crystal	space group	system	functional	remark	result
MoRhZr2	Fm-3m, No. 225	-	r²SCAN	-	volume per atom 17.9 Å^3/atom
PdTa	P4/nmm, No. 129	Bi_Pd defect, sublattice concentration 1/16	GGA-PBEsol	-	energy of substitution 2.28 eV
GeH6Zn	R-3, No. 148	-	SCAN	-	D(E) averaged from about 0.4 eV below to about 0.4 eV above E_F 0.096 states/eV per atom
AsRhTi	F-43m, No. 216	(110) face, t_film = 8.2 Å	HSE	-	calculated smallest valence-to-conduction band gap at the same k-point 0.634 eV
Pd3Ni	I4/mmm	(100) surface, 7.6 Å film	DFT-LDA	-	net magnetic moment μ 0.41 μB/atom
NiPtSi	P4/nmm, No. 129	(001) face, t_film = 12.0 Å	DFT-LDA	-	work function 5.10 eV
CmAs	Fm-3m, No. 225	(001) face, t_film = 14.5 Å	optB86b-vdW+SOC	doubtful: it includes the strain energy of another functional's geometry	surface formation energy 0.92 J/m^2
Ga2In5N7	I-4m2, No. 119	-	PET-OMat-S (machine-learned potential)	-	Hill shear modulus 63.57 GPa; Hill-averaged Young's modulus 163.9 GPa; C11 232.2 GPa; C12 50.69 GPa; C13 105.5 GPa; C33 180.6 GPa